{"formula": "amorphous Co39Fe36Ta17B8", "xc": "r²SCAN", "remark": "a learned potential made the glass", "dens. [g cm⁻³]": 10.33, "mean coordination number": 12.3, "average bond length [Å]": 2.572, "E_form [eV atom⁻¹]": 0.0468}
{"formula": "a-Hf₀.₅₅Si₀.₂₅Al₀.₂O₁.₂N₀.₄₆₇", "xc": "r²SCAN+rVV10", "remark": "a learned potential made the glass", "dens. [g cm⁻³]": 7.070, "elastic modulus [GPa]": 151, "mean coordination of the cations": 5.28, "average bond length [Å]": 1.997, "E_form [eV atom⁻¹]": -2.83}